Calculated properties

Formula; Symmetry; Method; Remark; Lowest optical phonon at the zone centre (negative if imaginary) [cm⁻¹]
CrZr2N; #166; r2SCAN; -; 91.06
PtPdTe3S; P3m1; rev-vdW-DF2; -; 38.62
Co3IrTa2; #166; HSE06; doubtful: the cells may be in different spin or electronic states, so their differences needn't come from the stated change; -106.9
FeAl3; P42/mnm; r2SCAN; -; 109.3